DFT results

Q: What does r²SCAN give for PtY$_{2}$Ge [P2$_{1}$/m]?
A: The EFG tensor eigenvalue V$_{zz}$ for Ge is -2.29 ×10²¹ V/m², the asymmetry parameter η of the Ge EFG tensor is 0.95, the size of the Ge NMR quadrupolar coupling C$_{Q}$ is 10.9 MHz and the position of the highest-frequency peak in the germanium NQR spectrum is 1.67 MHz.

Task: estimate the r²SCAN result for Fe$_{2}$Sc [Fd$\bar{3}$m].
Answer: EFG tensor eigenvalue V$_{zz}$ for Sc 0.00 ×10²¹ V/m², EFG tensor eigenvalue V$_{zz}$ for Fe -5.49 ×10²¹ V/m² and asymmetry parameter η of the Fe EFG tensor 0.00

Task: estimate the r²SCAN result for Fe2NiAl4 [I4/mmm].
Answer: EFG tensor eigenvalue V$_{zz}$ for Al 2.97 ×10²¹ V/m², asymmetry parameter η of the Al EFG tensor 0.52, size of the Al NMR quadrupolar coupling C$_{Q}$ 10.5 MHz and position of the highest-frequency peak in the aluminum NQR spectrum 3.01 MHz

Q: What does r²SCAN give for CaNiSn2 [P21/m]?
A: The EFG tensor eigenvalue V$_{zz}$ for Ca is 1.29 ×10²¹ V/m², the asymmetry parameter η of the Ca EFG tensor is 0.29, the size of the Ca NMR quadrupolar coupling C$_{Q}$ is 1.28 MHz, the position of the highest-frequency peak in the calcium NQR spectrum is 0.271 MHz, the EFG tensor eigenvalue V$_{zz}$ for Ni is -2.10 ×10²¹ V/m² and the asymmetry parameter η of the Ni EFG tensor is 0.44.

Task: estimate the r²SCAN+rVV10 result for NiSr$_{2}$Ba [Cmcm].
Answer: EFG tensor eigenvalue V$_{zz}$ for Ba -3.37 ×10²¹ V/m², asymmetry parameter η of the Ba EFG tensor 0.19, size of the Ba NMR quadrupolar coupling C$_{Q}$ 19.2 MHz, position of the highest-frequency peak in the barium NQR spectrum 9.67 MHz, EFG tensor eigenvalue V$_{zz}$ for Sr 1.94 ×10²¹ V/m² and asymmetry parameter η of the Sr EFG tensor 0.00

Q: What does r²SCAN+rVV10 give for C$_{24}$H$_{26}$N$_{2}$O$_{2}$Si$_{2}$ [P$\bar{1}$]?
A: The EFG tensor eigenvalue V$_{zz}$ for N is -8.04 ×10²¹ V/m², the asymmetry parameter η of the N EFG tensor is 0.05, the size of the N NMR quadrupolar coupling C$_{Q}$ is 3.97 MHz, the position of the highest-frequency peak in the nitrogen NQR spectrum is 3.02 MHz, the EFG tensor eigenvalue V$_{zz}$ for Si is 4.43 ×10²¹ V/m² and the asymmetry parameter η of the Si EFG tensor is 0.06.

Q: What does r²SCAN give for Nb$_{2}$PbRb$_{2}$O$_{7}$ [Imm2]?
A: The EFG tensor eigenvalue V$_{zz}$ for Rb is 1.47 ×10²¹ V/m², the asymmetry parameter η of the Rb EFG tensor is 0.79, the size of the Rb NMR quadrupolar coupling C$_{Q}$ is 4.76 MHz, the position of the highest-frequency peak in the rubidium NQR spectrum is 2.61 MHz, the EFG tensor eigenvalue V$_{zz}$ for Pb is 12.3 ×10²¹ V/m² and the asymmetry parameter η of the Pb EFG tensor is 0.62.

Task: estimate the r²SCAN result for Co$_{2}$La$_{2}$Ge$_{2}$N [C2/m].
Answer: EFG tensor eigenvalue V$_{zz}$ for N -0.58 ×10²¹ V/m², asymmetry parameter η of the N EFG tensor 0.77, size of the N NMR quadrupolar coupling C$_{Q}$ 0.287 MHz and position of the highest-frequency peak in the nitrogen NQR spectrum 0.271 MHz

Q: What does r²SCAN+rVV10 give for Tl2SnGeI6 [P4mm]?
A: The EFG tensor eigenvalue V$_{zz}$ for Tl is 2.59 ×10²¹ V/m², the asymmetry parameter η of the Tl EFG tensor is 0.24, the EFG tensor eigenvalue V$_{zz}$ for Sn is -3.34 ×10²¹ V/m², the asymmetry parameter η of the Sn EFG tensor is 0.00, the EFG tensor eigenvalue V$_{zz}$ for Ge is -5.29 ×10²¹ V/m² and the asymmetry parameter η of the Ge EFG tensor is 0.00.

Task: estimate the r²SCAN result for Au$_{2}$PtY [I4/mmm].
Answer: EFG tensor eigenvalue V$_{zz}$ for Y 0.51 ×10²¹ V/m² and asymmetry parameter η of the Y EFG tensor 0.00

Task: estimate the r²SCAN result for SmKHP$_{3}$O$_{10}$ [P$\bar{1}$].
Answer: EFG tensor eigenvalue V$_{zz}$ for K -2.16 ×10²¹ V/m², asymmetry parameter η of the K EFG tensor 0.80, size of the K NMR quadrupolar coupling C$_{Q}$ 3.14 MHz, position of the highest-frequency peak in the potassium NQR spectrum 1.73 MHz, EFG tensor eigenvalue V$_{zz}$ for H 2.33 ×10²¹ V/m² and asymmetry parameter η of the H EFG tensor 0.14

Q: What does r²SCAN+rVV10 give for YMg2Sb2 [P-3m1]?
A: The EFG tensor eigenvalue V$_{zz}$ for Y is -0.43 ×10²¹ V/m², the asymmetry parameter η of the Y EFG tensor is 0.00, the EFG tensor eigenvalue V$_{zz}$ for Mg is -0.09 ×10²¹ V/m², the asymmetry parameter η of the Mg EFG tensor is 0.00, the size of the Mg NMR quadrupolar coupling C$_{Q}$ is 0.412 MHz and the position of the highest-frequency peak in the magnesium NQR spectrum is 0.124 MHz.

Task: estimate the r²SCAN+rVV10 result for BaGeSe$_{2}$ [C2/c].
Answer: EFG tensor eigenvalue V$_{zz}$ for Ba 5.46 ×10²¹ V/m², asymmetry parameter η of the Ba EFG tensor 0.32, size of the Ba NMR quadrupolar coupling C$_{Q}$ 31.2 MHz, position of the highest-frequency peak in the barium NQR spectrum 15.9 MHz, EFG tensor eigenvalue V$_{zz}$ for Ge 11.5 ×10²¹ V/m² and asymmetry parameter η of the Ge EFG tensor 0.42

Q: What does r²SCAN give for Ni$_{15}$Cr$_{2}$Y$_{2}$ [R$\bar{3}$m]?
A: The EFG tensor eigenvalue V$_{zz}$ for Y is 4.92 ×10²¹ V/m², the asymmetry parameter η of the Y EFG tensor is 0.00, the EFG tensor eigenvalue V$_{zz}$ for Cr is 3.98 ×10²¹ V/m², the asymmetry parameter η of the Cr EFG tensor is 0.00, the size of the Cr NMR quadrupolar coupling C$_{Q}$ is 14.4 MHz and the position of the highest-frequency peak in the chromium NQR spectrum is 7.21 MHz.

Task: estimate the r²SCAN result for Au$_{7}$Cu$_{2}$Pd$_{3}$ [Fmmm].
Answer: EFG tensor eigenvalue V$_{zz}$ for Cu 0.74 ×10²¹ V/m², asymmetry parameter η of the Cu EFG tensor 0.14, size of the Cu NMR quadrupolar coupling C$_{Q}$ 3.93 MHz and position of the highest-frequency peak in the copper NQR spectrum 1.97 MHz

Task: estimate the r²SCAN+rVV10 result for C$_{12}$H$_{12}$AgCuN$_{3}$O$_{7}$ [P$\bar{1}$].
Answer: EFG tensor eigenvalue V$_{zz}$ for Ag -18.6 ×10²¹ V/m², asymmetry parameter η of the Ag EFG tensor 0.62, EFG tensor eigenvalue V$_{zz}$ for Cu -11.5 ×10²¹ V/m², asymmetry parameter η of the Cu EFG tensor 0.35, size of the Cu NMR quadrupolar coupling C$_{Q}$ 61.3 MHz and position of the highest-frequency peak in the copper NQR spectrum 31.2 MHz

Task: estimate the r²SCAN+rVV10 result for Mo3Te4Se2 [P-6m2].
Answer: EFG tensor eigenvalue V$_{zz}$ for Se -11.3 ×10²¹ V/m² and asymmetry parameter η of the Se EFG tensor 0.00

Q: What does r²SCAN give for Ba$_{2}$CmReO$_{6}$ [Fm$\bar{3}$m]?
A: The EFG tensor eigenvalue V$_{zz}$ for Ba is 0.00 ×10²¹ V/m², the electric field gradient V$_{zz}$ at Cm is 0.00 ×10²¹ V/m², the EFG tensor eigenvalue V$_{zz}$ for Re is 0.00 ×10²¹ V/m², the EFG tensor eigenvalue V$_{zz}$ for O is 2.00 ×10²¹ V/m², the asymmetry parameter η of the O EFG tensor is 0.00 and the size of the O NMR quadrupolar coupling C$_{Q}$ is 1.24 MHz.

Task: estimate the r²SCAN result for GaAuCu$_{2}$ [P4/mmm].
Answer: EFG tensor eigenvalue V$_{zz}$ for Cu -3.01 ×10²¹ V/m², asymmetry parameter η of the Cu EFG tensor 0.22, size of the Cu NMR quadrupolar coupling C$_{Q}$ 16.0 MHz, position of the highest-frequency peak in the copper NQR spectrum 8.08 MHz, EFG tensor eigenvalue V$_{zz}$ for Ga 0.24 ×10²¹ V/m² and asymmetry parameter η of the Ga EFG tensor 0.00

Q: What does r²SCAN+rVV10 give for Pb2CdO2Cl2 [C2/m]?
A: The EFG tensor eigenvalue V$_{zz}$ for Pb is 35.1 ×10²¹ V/m², the asymmetry parameter η of the Pb EFG tensor is 0.95, the EFG tensor eigenvalue V$_{zz}$ for Cd is -19.7 ×10²¹ V/m², the asymmetry parameter η of the Cd EFG tensor is 0.07, the EFG tensor eigenvalue V$_{zz}$ for O is -1.31 ×10²¹ V/m² and the asymmetry parameter η of the O EFG tensor is 0.71.

Task: estimate the r²SCAN result for PrCuO2 [R-3m].
Answer: EFG tensor eigenvalue V$_{zz}$ for Cu -9.33 ×10²¹ V/m², asymmetry parameter η of the Cu EFG tensor 0.00, size of the Cu NMR quadrupolar coupling C$_{Q}$ 49.6 MHz, position of the highest-frequency peak in the copper NQR spectrum 24.8 MHz, EFG tensor eigenvalue V$_{zz}$ for O 4.91 ×10²¹ V/m² and asymmetry parameter η of the O EFG tensor 0.00

Task: estimate the r²SCAN result for BaTe$_{3}$O$_{7}$ [P2$_{1}$/c].
Answer: EFG tensor eigenvalue V$_{zz}$ for Ba 6.85 ×10²¹ V/m², asymmetry parameter η of the Ba EFG tensor 0.14, size of the Ba NMR quadrupolar coupling C$_{Q}$ 39.1 MHz and position of the highest-frequency peak in the barium NQR spectrum 19.6 MHz

Task: estimate the r²SCAN result for In$_{3}$ZnBa$_{4}$ [P4/mmm].
Answer: EFG tensor eigenvalue V$_{zz}$ for Zn 0.91 ×10²¹ V/m², asymmetry parameter η of the Zn EFG tensor 0.00, size of the Zn NMR quadrupolar coupling C$_{Q}$ 2.68 MHz and position of the highest-frequency peak in the zinc NQR spectrum 0.803 MHz

Task: estimate the r²SCAN result for Pd$_{2}$AsTe [P$\bar{6}$m2].
Answer: EFG tensor eigenvalue V$_{zz}$ for As 6.62 ×10²¹ V/m², asymmetry parameter η of the As EFG tensor 0.00, size of the As NMR quadrupolar coupling C$_{Q}$ 49.8 MHz, position of the highest-frequency peak in the arsenic NQR spectrum 24.9 MHz, EFG tensor eigenvalue V$_{zz}$ for Te 1.56 ×10²¹ V/m² and asymmetry parameter η of the Te EFG tensor 0.00